Calculated properties

Within HSE06 on r²SCAN geometries, an O atom (bonded to 2 In and 2 Zn; 3.69 Å from the defect) at an O vacancy (charge +2; the missing O was bonded to 2 In, 1 Ga and 1 Zn; nearest metals Zn at 2.5 Å, In at 2.5 Å, Ga at 2.7 Å, In at 2.8 Å and Zn at 3.1 Å) in a-InGaZnO4 (remark: such values missed their lab check; a learned potential made the glass) is found to have a ¹⁷O quadrupolar coupling constant C_Q of -3.09 MHz.